First-principles data

PBEsol+SOC gives FeNiAu₂ (P4mm) a computed VBM–CBM gap of 0.00 eV. AM05 gives ordered Li₀.₅Na₀.₅NbSe₃ (Amm2) a computed VBM–CBM gap of 0.70 eV.